First-principles data

We ran PBEsol on the lithium aluminum gallium oxide Li₃AlGa₂O₆ [#8] and found that its E_f is -2.1 eV atom⁻¹.
When the Ni-Au-Zn compound NiAu₂Zn₃ [#123] is calculated with LDA (remark: doubtful: it includes the strain energy of another functional's geometry), the E_f is -0.2 eV atom⁻¹.